Relaxed structures from a DFT study of Ta at the Σ7 (111) twist grain boundary in fcc Cu

They can include metastable forms and reference structures, such as a clean host or a free molecule. Learned potentials proposed many of the starting structures, and made any amorphous part.

A periodic cell (Cu272Ta), relaxed in r2SCAN with the first 42 atoms held:
273
Lattice="10.0342 5.7932 0 -10.0342 5.7932 0 0.9193 1.8469 27.0566" pbc="T T T"
Cu -2.649 2.04 0.041
Cu -4.966 2.892 0.038
Cu 1.723 2.892 0.038
Cu -0.711 3.716 0.015
Cu 5.978 3.716 0.015
Cu -7.898 6.226 0.034
Cu -1.209 6.226 0.034
Cu 5.481 6.226 0.034
Cu -5.994 7.833 0.041
Cu 0.696 7.833 0.041
Cu -1.621 8.685 0.038
Cu 2.634 9.509 0.015
Cu -0.296 1.278 0.087
Cu -3.052 4.601 0.088
Cu 3.637 4.601 0.088
Cu -5.489 5.315 0.107
Cu 1.201 5.315 0.107
Cu 7.89 5.315 0.107
Cu -3.64 7.071 0.087
Cu 3.049 7.071 0.087
Cu 0.293 10.394 0.088
Cu 1.228 2.668 24.914
Cu -2.705 5.989 24.91
Cu 3.984 5.988 24.91
Cu -4.551 7.746 24.891
Cu 2.138 7.746 24.891
Cu 8.828 7.746 24.891
Cu -2.117 8.461 24.914
Cu 4.572 8.461 24.914
Cu 0.64 11.782 24.91
Cu 3.565 3.552 24.982
Cu -0.69 4.374 24.962
Cu -5.063 5.232 24.956
Cu 1.626 5.232 24.956
Cu -6.964 6.836 24.963
Cu -0.274 6.836 24.963
Cu 6.415 6.836 24.963
Cu 0.22 9.345 24.982
Cu 6.91 9.345 24.982
Cu -4.034 10.167 24.962
Cu 2.655 10.167 24.962
Cu -1.718 11.024 24.956
Cu 2.635 1.785 2.118
Cu 0.252 2.63 2.11
Cu -2.136 3.434 2.107
Cu 4.553 3.434 2.105
Cu -4.518 4.263 2.133
Cu 2.169 4.263 2.13
Cu -6.938 5.095 2.111
Cu -0.248 5.096 2.112
Cu 6.442 5.096 2.113
Cu -9.313 5.942 2.128
Cu -2.623 5.942 2.128
Cu 4.066 5.941 2.128
Cu -5.019 6.748 2.129
Cu 1.67 6.749 2.131
Cu 8.36 6.75 2.132
Cu -0.71 7.58 2.116
Cu 5.981 7.579 2.119
Cu -3.091 8.425 2.109
Cu 3.598 8.423 2.107
Cu 1.209 9.227 2.106
Cu -1.174 10.058 2.134
Cu 1.202 1.514 4.18
Cu -1.183 2.337 4.179
Cu -3.569 3.16 4.183
Cu 3.118 3.161 4.178
Cu -5.965 3.993 4.176
Cu 0.724 3.994 4.178
Cu -1.667 4.819 4.176
Cu 5.023 4.817 4.175
Cu -4.052 5.646 4.183
Cu 2.636 5.644 4.182
Cu 9.327 5.648 4.188
Cu -6.445 6.47 4.177
Cu 0.243 6.474 4.177
Cu 6.935 6.471 4.182
Cu -2.14 7.309 4.18
Cu 4.549 7.307 4.178
Cu -4.528 8.131 4.173
Cu 2.162 8.13 4.175
Cu -0.225 8.955 4.182
Cu -2.619 9.789 4.181
Cu 1.677 10.611 4.175
Cu -0.23 1.232 6.245
Cu 1.679 2.885 6.239
Cu -0.71 3.714 6.24
Cu -3.095 4.539 6.242
Cu 3.591 4.537 6.237
Cu -5.485 5.366 6.236
Cu 1.2 5.371 6.237
Cu 7.894 5.369 6.247
Cu -7.876 6.194 6.235
Cu -1.185 6.198 6.24
Cu 5.503 6.194 6.238
Cu -3.573 7.025 6.236
Cu 3.113 7.018 6.233
Cu -5.964 7.848 6.232
Cu 0.728 7.85 6.241
Cu 7.417 7.847 6.247
Cu -1.661 8.681 6.243
Cu 5.026 8.676 6.239
Cu -4.052 9.506 6.237
Cu 2.635 9.505 6.236
Cu 0.248 10.333 6.245
Cu 0.243 2.609 8.305
Cu -2.142 3.431 8.31
Cu 4.545 3.433 8.291
Cu -4.528 4.254 8.294
Cu 2.151 4.264 8.287
Cu -6.918 5.089 8.293
Cu -0.229 5.092 8.304
Cu 6.463 5.09 8.302
Cu -2.614 5.92 8.293
Cu 4.068 5.912 8.295
Cu -5.004 6.745 8.289
Cu 1.681 6.745 8.306
Cu 8.376 6.744 8.314
Cu -7.399 7.569 8.294
Cu -0.702 7.574 8.306
Cu 5.982 7.567 8.305
Cu -3.095 8.404 8.297
Cu 3.585 8.388 8.284
Cu 1.202 9.227 8.308
Cu -1.183 10.052 8.311
Cu 0.727 11.71 8.3
Cu 3.097 3.162 10.334
Cu -4.039 5.625 10.33
Cu -6.426 6.468 10.344
Cu -4.53 8.133 10.347
Cu 4.066 9.75 10.322
Cu 1.201 1.501 10.36
Cu -1.188 2.334 10.383
Cu -3.581 3.139 10.378
Cu 0.722 3.987 10.364
Cu -1.654 4.816 10.358
Cu 5.033 4.81 10.35
Cu 2.632 5.627 10.355
Cu 0.258 6.469 10.377
Cu 6.956 6.465 10.375
Cu -2.149 7.305 10.354
Cu 4.535 7.287 10.351
Cu 2.149 8.125 10.375
Cu -0.232 8.94 10.387
Cu -2.613 9.78 10.372
Cu 1.695 10.613 10.363
Cu -0.697 11.417 10.364
Cu 1.623 2.889 12.433
Cu -0.69 3.73 12.448
Cu -3.038 4.497 12.403
Cu 3.64 4.515 12.394
Cu -5.454 5.277 12.354
Cu 5.51 6.236 12.385
Cu -7.815 6.251 12.422
Cu -1.198 6.254 12.39
Cu -3.65 6.971 12.4
Cu 3.064 6.963 12.406
Cu 9.775 6.958 12.4
Cu -5.979 7.902 12.388
Cu 4.983 8.646 12.438
Cu -4.027 9.527 12.435
Cu 2.66 9.501 12.433
Cu 0.325 10.297 12.419
Cu 1.211 5.344 12.459
Cu 7.922 5.339 12.46
Cu 0.719 7.849 12.478
Cu 7.421 7.846 12.476
Cu -1.71 8.675 12.46
Ta -5.528 6.572 14.539
Cu 4.033 9.821 14.543
Cu 0.257 1.627 14.648
Cu 2.578 2.445 14.589
Cu -1.713 3.228 14.591
Cu 0.669 4.088 14.569
Cu 3.018 4.963 14.633
Cu 1.181 6.58 14.594
Cu 7.869 6.577 14.591
Cu -3.033 7.435 14.645
Cu -0.692 8.199 14.604
Cu 5.983 8.195 14.593
Cu 1.614 9.03 14.587
Cu -5.112 9.114 14.565
Cu -2.679 9.869 14.566
Cu -0.358 10.724 14.638
Cu -3.588 4.917 14.652
Cu -1.217 5.681 14.671
Cu 5.467 5.721 14.674
Cu 3.611 7.4 14.653
Cu 2.042 11.432 14.691
Cu -0.265 2.991 16.674
Cu 2.116 3.812 16.675
Cu -2.173 4.622 16.708
Cu 4.497 4.642 16.696
Cu -6.486 5.438 16.714
Cu 0.233 5.459 16.683
Cu 6.915 5.459 16.677
Cu -4.069 6.29 16.72
Cu 2.603 6.307 16.695
Cu 9.295 6.297 16.687
Cu -8.374 7.116 16.692
Cu -1.683 7.109 16.705
Cu 5 7.124 16.7
Cu 0.686 7.936 16.686
Cu 7.383 7.943 16.678
Cu -6.005 7.966 16.708
Cu -3.63 8.781 16.657
Cu 3.064 8.78 16.672
Cu -1.241 9.583 16.67
Cu 5.456 9.595 16.662
Cu 1.135 10.401 16.712
Cu 1.171 2.707 18.744
Cu -3.135 3.531 18.749
Cu 5.945 4.364 18.742
Cu 1.654 5.191 18.75
Cu 6.43 6.846 18.747
Cu 2.122 7.677 18.749
Cu 8.817 7.673 18.742
Cu -2.186 8.499 18.742
Cu 4.51 8.506 18.743
Cu -1.697 10.981 18.743
Cu 3.553 3.545 18.769
Cu -0.736 4.36 18.752
Cu -5.039 5.187 18.76
Cu -2.641 6.012 18.776
Cu 4.038 6.022 18.755
Cu -6.953 6.842 18.763
Cu -0.262 6.838 18.757
Cu -4.565 7.677 18.755
Cu 0.2 9.318 18.758
Cu 2.592 10.143 18.772
Cu 0.693 11.808 18.752
Cu -1.698 3.256 20.812
Cu 0.698 4.092 20.812
Cu -3.606 4.913 20.822
Cu 3.083 4.922 20.827
Cu -1.214 5.735 20.827
Cu 5.471 5.741 20.812
Cu -5.523 6.574 20.819
Cu 1.167 6.573 20.812
Cu 7.857 6.574 20.807
Cu -3.132 7.398 20.811
Cu 3.558 7.401 20.807
Cu 10.248 7.399 20.806
Cu -7.435 8.228 20.819
Cu -0.75 8.225 20.818
Cu 5.943 8.226 20.815
Cu 1.64 9.047 20.827
Cu -5.042 9.053 20.816
Cu -2.649 9.885 20.809
Cu 4.04 9.885 20.817
Cu -0.264 10.708 20.817
Cu 2.123 11.532 20.819
Cu -0.247 2.996 22.864
Cu 2.135 3.826 22.89
Cu -2.166 4.627 22.888
Cu 4.526 4.63 22.887
Cu 0.218 5.474 22.883
Cu 6.906 5.476 22.876
Cu -4.093 6.304 22.868
Cu 2.596 6.308 22.869
Cu -8.387 7.113 22.87
Cu -1.699 7.112 22.87
Cu 4.992 7.113 22.87
Cu -6.01 7.958 22.886
Cu 0.675 7.955 22.888
Cu 7.368 7.956 22.881
Cu -3.593 8.79 22.864
Cu 3.097 8.79 22.864
Cu -1.211 9.62 22.89
Cu 5.479 9.619 22.891
Cu 1.178 10.423 22.888
Cu 3.56 11.268 22.881
Cu -0.749 12.098 22.863

A periodic cell (Cu272Ta), relaxed in r2SCAN with the first 42 atoms held:
273
Lattice="10.0342 5.7932 0 -10.0342 5.7932 0 0.9193 1.8469 27.0566" pbc="T T T"
Cu -2.649 2.04 0.041
Cu -4.966 2.892 0.038
Cu 1.723 2.892 0.038
Cu -0.711 3.716 0.015
Cu 5.978 3.716 0.015
Cu -7.898 6.226 0.034
Cu -1.209 6.226 0.034
Cu 5.481 6.226 0.034
Cu -5.994 7.833 0.041
Cu 0.696 7.833 0.041
Cu -1.621 8.685 0.038
Cu 2.634 9.509 0.015
Cu -0.296 1.278 0.087
Cu -3.052 4.601 0.088
Cu 3.637 4.601 0.088
Cu -5.489 5.315 0.107
Cu 1.201 5.315 0.107
Cu 7.89 5.315 0.107
Cu -3.64 7.071 0.087
Cu 3.049 7.071 0.087
Cu 0.293 10.394 0.088
Cu 1.228 2.668 24.914
Cu -2.705 5.989 24.91
Cu 3.984 5.988 24.91
Cu -4.551 7.746 24.891
Cu 2.138 7.746 24.891
Cu 8.828 7.746 24.891
Cu -2.117 8.461 24.914
Cu 4.572 8.461 24.914
Cu 0.64 11.782 24.91
Cu 3.565 3.552 24.982
Cu -0.69 4.374 24.962
Cu -5.063 5.232 24.956
Cu 1.626 5.232 24.956
Cu -6.964 6.836 24.963
Cu -0.274 6.836 24.963
Cu 6.415 6.836 24.963
Cu 0.22 9.345 24.982
Cu 6.91 9.345 24.982
Cu -4.034 10.167 24.962
Cu 2.655 10.167 24.962
Cu -1.718 11.024 24.956
Cu 2.633 1.785 2.118
Cu 0.251 2.63 2.109
Cu -2.138 3.434 2.106
Cu 4.551 3.434 2.107
Cu -4.521 4.265 2.13
Cu 2.168 4.264 2.133
Cu -6.939 5.097 2.113
Cu -0.249 5.096 2.111
Cu 6.439 5.096 2.115
Cu -9.316 5.942 2.127
Cu -2.625 5.942 2.128
Cu 4.063 5.94 2.128
Cu -5.021 6.75 2.131
Cu 1.669 6.748 2.131
Cu 8.356 6.748 2.13
Cu -0.711 7.578 2.116
Cu 5.978 7.578 2.117
Cu -3.094 8.425 2.109
Cu 3.597 8.424 2.108
Cu 1.206 9.227 2.104
Cu -1.177 10.057 2.133
Cu 1.198 1.513 4.18
Cu -1.188 2.335 4.174
Cu -3.574 3.161 4.177
Cu 3.116 3.159 4.182
Cu -5.966 3.995 4.175
Cu 0.722 3.993 4.179
Cu -1.668 4.818 4.172
Cu 5.018 4.816 4.179
Cu -4.056 5.647 4.185
Cu 2.635 5.644 4.187
Cu 9.321 5.647 4.185
Cu -6.449 6.473 4.182
Cu 0.242 6.47 4.179
Cu 6.929 6.471 4.183
Cu -2.144 7.308 4.178
Cu 4.545 7.306 4.178
Cu -4.531 8.13 4.178
Cu 2.159 8.13 4.172
Cu -0.229 8.953 4.177
Cu -2.624 9.787 4.182
Cu 1.674 10.611 4.173
Cu -0.239 1.231 6.241
Cu 1.675 2.883 6.242
Cu -0.715 3.709 6.234
Cu -3.097 4.539 6.233
Cu 3.586 4.536 6.246
Cu -5.489 5.369 6.24
Cu 1.199 5.365 6.242
Cu 7.885 5.368 6.246
Cu -7.883 6.196 6.237
Cu -1.191 6.194 6.236
Cu 5.496 6.195 6.242
Cu -3.579 7.025 6.241
Cu 3.11 7.023 6.237
Cu -5.968 7.85 6.246
Cu 0.722 7.847 6.234
Cu 7.408 7.851 6.241
Cu -1.669 8.678 6.24
Cu 5.021 8.678 6.237
Cu -4.061 9.506 6.245
Cu 2.631 9.507 6.23
Cu 0.24 10.331 6.235
Cu 0.236 2.606 8.304
Cu -2.148 3.43 8.307
Cu 4.538 3.432 8.314
Cu -4.523 4.26 8.283
Cu 2.152 4.255 8.308
Cu -6.923 5.094 8.288
Cu -0.237 5.081 8.289
Cu 6.452 5.092 8.308
Cu -2.622 5.916 8.297
Cu 4.061 5.915 8.3
Cu -5.01 6.746 8.308
Cu 1.677 6.74 8.297
Cu 8.358 6.748 8.306
Cu -7.405 7.569 8.307
Cu -0.715 7.567 8.293
Cu 5.972 7.569 8.307
Cu -3.108 8.402 8.305
Cu 3.583 8.401 8.29
Cu 1.192 9.225 8.287
Cu -1.197 10.052 8.3
Cu 0.71 11.713 8.29
Cu 0.247 6.449 10.341
Cu 2.143 8.122 10.345
Cu 4.093 9.786 10.313
Cu 1.675 10.614 10.318
Cu 1.183 1.503 10.357
Cu -1.197 2.329 10.384
Cu -3.582 3.139 10.375
Cu 3.101 3.14 10.381
Cu 0.719 3.979 10.366
Cu -1.659 4.806 10.356
Cu 5.023 4.817 10.362
Cu -4.047 5.625 10.356
Cu 2.633 5.628 10.367
Cu -6.433 6.465 10.373
Cu 6.938 6.468 10.381
Cu -2.156 7.298 10.352
Cu 4.522 7.3 10.361
Cu -4.543 8.129 10.384
Cu -0.25 8.933 10.35
Cu -2.629 9.782 10.372
Cu -0.722 11.418 10.352
Cu 2.696 9.551 12.322
Cu -3.039 4.491 12.413
Cu 3.64 4.503 12.405
Cu -5.456 5.35 12.442
Cu 1.217 5.32 12.443
Cu -7.887 6.226 12.384
Cu -1.196 6.23 12.377
Cu 5.479 6.253 12.395
Cu 9.75 6.949 12.409
Cu -3.622 6.967 12.404
Cu 3.031 7.004 12.438
Cu 0.688 7.817 12.411
Cu -1.725 8.67 12.441
Cu 4.988 8.68 12.438
Cu 0.299 10.267 12.388
Cu 1.627 2.865 12.453
Cu -0.688 3.716 12.453
Cu 7.897 5.339 12.463
Cu 7.407 7.845 12.477
Cu -5.979 7.851 12.477
Cu -4.042 9.525 12.452
Ta 1.624 9.039 14.538
Cu 4.072 9.886 14.542
Cu 0.259 1.647 14.649
Cu 2.638 2.443 14.603
Cu -1.738 3.249 14.593
Cu 0.692 4.05 14.569
Cu -3.636 4.968 14.643
Cu 3.047 4.963 14.639
Cu 1.162 6.516 14.581
Cu -5.515 6.583 14.585
Cu 7.852 6.593 14.595
Cu -0.766 8.126 14.583
Cu 5.985 8.204 14.598
Cu -5.082 9.045 14.589
Cu -2.641 9.849 14.567
Cu -0.338 10.784 14.623
Cu -1.234 5.657 14.661
Cu 5.5 5.652 14.667
Cu -3.122 7.421 14.656
Cu 3.683 7.394 14.674
Cu 2.114 11.563 14.687
Cu -0.27 3.002 16.678
Cu 2.12 3.813 16.671
Cu -2.192 4.624 16.701
Cu 4.506 4.633 16.694
Cu -6.459 5.456 16.671
Cu 0.219 5.455 16.683
Cu 6.934 5.455 16.678
Cu -4.09 6.301 16.694
Cu 2.602 6.31 16.686
Cu 9.3 6.314 16.695
Cu -8.38 7.14 16.713
Cu -1.7 7.103 16.697
Cu 5.028 7.107 16.711
Cu -5.997 7.946 16.678
Cu 0.678 7.927 16.711
Cu 7.392 7.942 16.685
Cu -3.611 8.79 16.674
Cu 3.104 8.78 16.709
Cu -1.21 9.588 16.651
Cu 5.473 9.589 16.669
Cu 1.162 10.446 16.724
Cu 3.559 3.537 18.747
Cu 5.955 4.364 18.745
Cu -5.037 5.188 18.744
Cu 1.653 5.197 18.746
Cu -6.947 6.846 18.749
Cu -4.564 7.679 18.744
Cu -2.171 8.502 18.739
Cu -1.683 10.98 18.742
Cu 1.171 2.719 18.751
Cu -3.132 3.529 18.753
Cu -0.741 4.367 18.752
Cu -2.654 6.017 18.756
Cu 4.041 6.02 18.753
Cu -0.269 6.834 18.771
Cu 6.44 6.84 18.757
Cu 2.129 7.678 18.76
Cu 8.822 7.679 18.751
Cu 4.531 8.5 18.768
Cu 0.213 9.327 18.76
Cu 2.61 10.16 18.762
Cu 0.695 11.826 18.775
Cu -1.695 3.26 20.814
Cu 0.698 4.096 20.813
Cu -3.604 4.915 20.817
Cu 3.086 4.917 20.817
Cu -1.222 5.736 20.827
Cu 5.474 5.739 20.813
Cu -5.518 6.575 20.811
Cu 1.169 6.576 20.816
Cu 7.863 6.574 20.812
Cu -3.13 7.402 20.805
Cu 3.562 7.4 20.812
Cu 10.251 7.408 20.819
Cu -7.431 8.23 20.814
Cu -0.744 8.229 20.818
Cu 5.953 8.225 20.828
Cu -5.04 9.054 20.81
Cu 1.649 9.054 20.822
Cu -2.645 9.887 20.808
Cu 4.045 9.886 20.816
Cu -0.258 10.711 20.82
Cu 2.13 11.536 20.819
Cu -0.247 3.001 22.867
Cu 2.136 3.827 22.891
Cu -2.166 4.628 22.892
Cu 4.526 4.629 22.886
Cu 0.218 5.476 22.879
Cu 6.907 5.475 22.878
Cu -4.091 6.305 22.866
Cu 2.598 6.305 22.866
Cu -8.384 7.115 22.87
Cu -1.698 7.114 22.869
Cu 4.993 7.112 22.87
Cu -6.008 7.959 22.881
Cu 0.679 7.958 22.886
Cu 7.373 7.957 22.887
Cu -3.592 8.791 22.861
Cu 3.099 8.79 22.867
Cu -1.209 9.62 22.89
Cu 5.481 9.62 22.89
Cu 1.182 10.424 22.89
Cu 3.563 11.269 22.879
Cu -0.746 12.098 22.866

A periodic cell (Cu272Ta), relaxed in r2SCAN with the first 42 atoms held:
273
Lattice="10.0342 5.7932 0 -10.0342 5.7932 0 0.9193 1.8469 27.0566" pbc="T T T"
Cu -2.649 2.04 0.041
Cu -4.966 2.892 0.038
Cu 1.723 2.892 0.038
Cu -0.711 3.716 0.015
Cu 5.978 3.716 0.015
Cu -7.898 6.226 0.034
Cu -1.209 6.226 0.034
Cu 5.481 6.226 0.034
Cu -5.994 7.833 0.041
Cu 0.696 7.833 0.041
Cu -1.621 8.685 0.038
Cu 2.634 9.509 0.015
Cu -0.296 1.278 0.087
Cu -3.052 4.601 0.088
Cu 3.637 4.601 0.088
Cu -5.489 5.315 0.107
Cu 1.201 5.315 0.107
Cu 7.89 5.315 0.107
Cu -3.64 7.071 0.087
Cu 3.049 7.071 0.087
Cu 0.293 10.394 0.088
Cu 1.228 2.668 24.914
Cu -2.705 5.989 24.91
Cu 3.984 5.988 24.91
Cu -4.551 7.746 24.891
Cu 2.138 7.746 24.891
Cu 8.828 7.746 24.891
Cu -2.117 8.461 24.914
Cu 4.572 8.461 24.914
Cu 0.64 11.782 24.91
Cu 3.565 3.552 24.982
Cu -0.69 4.374 24.962
Cu -5.063 5.232 24.956
Cu 1.626 5.232 24.956
Cu -6.964 6.836 24.963
Cu -0.274 6.836 24.963
Cu 6.415 6.836 24.963
Cu 0.22 9.345 24.982
Cu 6.91 9.345 24.982
Cu -4.034 10.167 24.962
Cu 2.655 10.167 24.962
Cu -1.718 11.024 24.956
Cu 2.635 1.783 2.117
Cu 0.253 2.629 2.109
Cu -2.135 3.433 2.103
Cu 4.552 3.431 2.107
Cu -4.52 4.263 2.132
Cu 2.171 4.261 2.133
Cu -6.938 5.095 2.114
Cu -0.248 5.093 2.112
Cu 6.44 5.093 2.113
Cu -9.314 5.939 2.128
Cu -2.624 5.94 2.127
Cu 4.064 5.94 2.127
Cu -5.02 6.748 2.131
Cu 1.67 6.747 2.129
Cu 8.359 6.745 2.128
Cu -0.71 7.576 2.116
Cu 5.978 7.578 2.114
Cu -3.093 8.422 2.11
Cu 3.598 8.423 2.11
Cu 1.208 9.226 2.104
Cu -1.176 10.055 2.132
Cu 1.203 1.509 4.179
Cu -1.185 2.329 4.17
Cu -3.568 3.157 4.174
Cu 3.119 3.155 4.183
Cu -5.965 3.993 4.179
Cu 0.726 3.989 4.178
Cu -1.667 4.814 4.175
Cu 5.02 4.813 4.176
Cu -4.053 5.644 4.186
Cu 2.636 5.643 4.185
Cu 9.325 5.641 4.185
Cu -6.446 6.469 4.183
Cu 0.244 6.467 4.178
Cu 6.93 6.47 4.174
Cu -2.142 7.303 4.178
Cu 4.547 7.303 4.178
Cu -4.53 8.125 4.179
Cu 2.161 8.127 4.173
Cu -0.228 8.949 4.176
Cu -2.623 9.783 4.179
Cu 1.676 10.607 4.175
Cu -0.231 1.223 6.239
Cu 1.681 2.876 6.244
Cu -0.71 3.699 6.226
Cu -3.097 4.534 6.239
Cu 3.588 4.531 6.243
Cu -5.485 5.365 6.246
Cu 1.203 5.359 6.24
Cu 7.885 5.365 6.231
Cu -7.876 6.189 6.239
Cu -1.188 6.189 6.234
Cu 5.499 6.189 6.238
Cu -3.575 7.02 6.243
Cu 3.114 7.019 6.237
Cu -5.964 7.843 6.249
Cu 0.725 7.843 6.233
Cu 7.415 7.843 6.237
Cu -1.667 8.673 6.237
Cu 5.031 8.676 6.228
Cu -4.059 9.501 6.242
Cu 2.636 9.503 6.235
Cu 0.244 10.326 6.236
Cu 0.243 2.595 8.302
Cu -2.144 3.421 8.296
Cu 4.539 3.426 8.312
Cu 2.153 4.245 8.309
Cu -4.528 4.253 8.303
Cu -6.914 5.082 8.305
Cu -0.235 5.067 8.28
Cu 6.454 5.084 8.302
Cu -2.619 5.912 8.297
Cu 4.062 5.908 8.299
Cu -5.003 6.741 8.313
Cu 1.681 6.734 8.293
Cu 8.37 6.737 8.297
Cu -7.397 7.557 8.31
Cu -0.712 7.563 8.291
Cu 5.981 7.563 8.294
Cu -3.103 8.4 8.306
Cu 3.602 8.398 8.281
Cu 1.203 9.219 8.291
Cu -1.198 10.054 8.283
Cu 0.726 11.697 8.297
Cu -1.668 4.787 10.34
Cu 0.246 6.431 10.337
Cu 4.553 7.287 10.341
Cu 2.179 8.116 10.343
Cu -0.25 8.949 10.341
Cu -0.713 11.421 10.348
Cu 1.191 1.49 10.356
Cu -1.197 2.325 10.369
Cu -3.581 3.128 10.367
Cu 3.102 3.128 10.383
Cu 0.719 3.966 10.372
Cu 5.026 4.805 10.359
Cu -4.047 5.618 10.362
Cu 2.629 5.608 10.364
Cu -6.422 6.455 10.376
Cu 6.954 6.46 10.361
Cu -2.155 7.298 10.355
Cu -4.539 8.125 10.385
Cu -2.626 9.778 10.373
Cu 4.079 9.77 10.369
Cu 1.694 10.592 10.356
Cu -0.695 3.72 12.449
Cu -3.076 4.452 12.403
Cu 3.643 4.468 12.417
Cu -7.859 6.236 12.387
Cu -1.259 6.18 12.361
Cu 5.549 6.218 12.375
Cu 3.144 6.911 12.39
Cu -3.629 6.965 12.41
Cu 9.749 6.997 12.396
Cu 4.975 8.649 12.449
Cu 0.304 10.363 12.395
Cu 1.63 2.843 12.458
Cu -5.448 5.341 12.464
Cu 1.224 5.291 12.49
Cu 7.924 5.336 12.46
Cu -5.967 7.839 12.482
Ta 0.722 7.833 12.507
Cu 7.411 7.839 12.473
Cu -1.742 8.678 12.477
Cu -4.05 9.523 12.454
Cu 2.689 9.531 12.467
Cu 0.264 1.642 14.643
Cu 2.631 2.404 14.602
Cu -1.748 3.265 14.588
Cu 0.683 4.069 14.587
Cu -3.652 4.969 14.631
Cu 3.035 4.957 14.647
Cu -5.506 6.585 14.593
Cu 7.874 6.588 14.591
Cu 3.587 7.446 14.649
Cu 5.971 8.192 14.598
Cu -5.088 9.052 14.593
Cu -2.66 9.882 14.58
Cu 4.043 9.876 14.579
Cu -0.314 10.748 14.645
Cu -1.213 5.704 14.668
Cu 5.45 5.689 14.661
Cu 1.192 6.554 14.686
Cu -3.085 7.442 14.654
Cu -0.736 8.207 14.668
Cu 1.612 9.076 14.65
Cu 2.115 11.487 14.674
Cu -0.278 3 16.673
Cu 2.117 3.811 16.674
Cu -2.189 4.636 16.69
Cu 4.505 4.634 16.695
Cu -6.465 5.465 16.677
Cu 0.219 5.456 16.715
Cu 6.917 5.473 16.673
Cu -4.086 6.307 16.688
Cu 2.62 6.304 16.726
Cu 9.294 6.312 16.688
Cu -8.381 7.127 16.696
Cu -1.698 7.116 16.724
Cu 4.999 7.123 16.69
Cu -5.997 7.95 16.682
Cu 0.693 7.952 16.719
Cu 7.38 7.951 16.677
Cu -3.611 8.795 16.675
Cu 3.081 8.796 16.696
Cu -1.232 9.611 16.699
Cu 5.466 9.598 16.665
Cu 1.155 10.442 16.724
Cu 1.167 2.716 18.743
Cu -3.137 3.536 18.746
Cu 5.952 4.37 18.744
Cu -5.038 5.194 18.742
Cu 6.431 6.849 18.747
Cu -4.562 7.682 18.746
Cu 8.814 7.685 18.744
Cu 4.517 8.505 18.749
Cu 3.557 3.538 18.752
Cu -0.747 4.365 18.758
Cu 1.653 5.195 18.761
Cu -2.657 6.017 18.763
Cu 4.048 6.021 18.765
Cu -6.951 6.849 18.75
Cu -0.262 6.848 18.769
Cu 2.13 7.683 18.765
Cu -2.177 8.508 18.757
Cu 0.21 9.333 18.768
Cu 2.605 10.164 18.758
Cu -1.693 10.996 18.754
Cu 0.69 11.825 18.764
Cu -1.701 3.262 20.816
Cu 0.696 4.097 20.813
Cu -3.608 4.916 20.819
Cu 3.086 4.92 20.821
Cu -1.221 5.743 20.822
Cu 5.476 5.742 20.819
Cu -5.522 6.579 20.811
Cu 1.168 6.579 20.823
Cu 7.857 6.582 20.812
Cu -3.131 7.402 20.811
Cu 3.561 7.403 20.813
Cu 10.247 7.409 20.811
Cu -7.434 8.232 20.816
Cu -0.746 8.232 20.827
Cu 5.946 8.23 20.816
Cu -5.042 9.057 20.814
Cu 1.648 9.058 20.824
Cu -2.648 9.891 20.812
Cu 4.043 9.889 20.811
Cu -0.26 10.715 20.824
Cu 2.125 11.538 20.817
Cu -0.248 3.001 22.865
Cu 2.135 3.829 22.889
Cu -2.166 4.631 22.888
Cu 4.525 4.632 22.888
Cu 0.216 5.476 22.881
Cu 6.908 5.478 22.879
Cu -4.093 6.306 22.866
Cu 2.599 6.307 22.869
Cu -8.386 7.116 22.87
Cu -1.698 7.115 22.873
Cu 4.994 7.115 22.869
Cu -6.01 7.959 22.884
Cu 0.679 7.96 22.888
Cu 7.369 7.959 22.886
Cu -3.592 8.792 22.864
Cu 3.099 8.792 22.866
Cu -1.211 9.623 22.892
Cu 5.479 9.621 22.89
Cu 1.181 10.426 22.891
Cu 3.561 11.27 22.877
Cu -0.748 12.102 22.866
